DFT results

We ran r²SCAN on EuBS3O12 in C2/c and found that its electron density of states mass is 8.9 m_e, its effective density of conduction states at 300 K is 6.7e+20 per cm³, its distance to the next conduction band of its spin is 0.00 eV, its distance to the conduction bottom of the other spin is 3.97 eV, its hole mass is 35 m_e and its hole density of states mass is 10 m_e. When the lanthanum yttrium zinc oxide La2YZnO in P4/mmm is calculated with r²SCAN, the field gradient Vzz (O) is 0.17 ×10²¹ V/m², the field gradient's asymmetry (O) is 0.00, the quadrupole coupling size (O) is 0.104 MHz and the highest NQR line (O) is 0.031 MHz. We ran r²SCAN on Mg3Ag2Au intermetallic in P-3m1 and found that its states at the Fermi level is 0.26 per eV per atom. When the neptunium platinum boride NpPt6B2 in P6/mmm is calculated with r²SCAN, the magnetic moment is 0.00 μB/atom.